Calculated properties

HfGeO4 (P21212), neutral Ge-on-Hf antisite, 24-atom cell / r²SCAN / calculated widest gap near the Fermi level: 3.011 eV / calculated gap between filled and empty levels: 3.011 eV
intermetallic Zr2Zn3 (Cmcm) / GGA-PBEsol / formation energy: -0.28 eV/atom
scandium silicide (ScSi) (Pnma), (001) facet, 7.9 Å film / r²SCAN / density of states within about 0.2 eV of the Fermi level: 0.778 states/eV per atom
Ga3 In3 S1 Se5 (Cm) / SevenNet-l3i5+D3(BJ) (machine-learned potential) / bulk modulus: 27 GPa
Mo2C (Pnnm), (010) surface, 10.4 Å film / GGA-PBEsol / work function: 3.82 eV; vs observed: Mo2C (phase not stated): work function 4.74 eV
intermetallic Mg5Y3 (Cmmm), neutral Mg self-interstitial, 32-atom cell / HSE / density of states within about 0.4 eV of the Fermi level: 0.591 states/eV per atom
PtS (P42/mmc), In substituting for Pt, 1 in 16 / GGA-PBEsol / substitution energy: 0.18 eV
La2PdAgGe2 (P-6m2), (11-20) surface, 6.6 Å film / HSE / work function: 3.78 eV